According to SevenNet-l3i5 (machine-learned potential), Mg2CdZnO4 (space group Pm) has a minimum optical phonon frequency ω_min at the Γ point (imaginary modes negative) of 82.08 cm^-1.

At the PW91+SOC level, Ir2 Sr1 (space group Fd-3m, no. 227) shows a near-Fermi-level density of states (DOS, window half-width ≈ 0.2 eV) of 1.035 states/eV per atom.